Task: estimate the optB88-vdW//rev-vdW-DF2 result for Si-terminated CoSi2(111) with an adlayer of NH (1.12 nm² cell) (remark: not checked against measurements; the surface itself rearranges; at best metastable in rev-vdW-DF2; lies above a mixture of thinner and denser layers in rev-vdW-DF2).
Answer: mean formation energy per adsorbate (13.5 per nm², against NH3(g) and H2(g)) 0.06 eV

Task: estimate the r²SCAN+rVV10//rev-vdW-DF2 result for the Ru(10-15) surface with an ethylcyclopentadienyl adlayer (1.69 nm² cell) (remark: not checked against measurements; a forced packing, past saturation).
Answer: mean formation energy per adsorbate (4.7 per nm², against CH4(g) and H2(g)) 6.76 eV